Simulation summary

TaSbO5 in I4mm | PBE (remark: without LO-TO splitting) | top optical phonon: 948 cm⁻¹
Al5Nb in P6_322 | PET-OMat-S (machine-learned potential) (remark: without LO-TO splitting) | top optical phonon: 346 cm⁻¹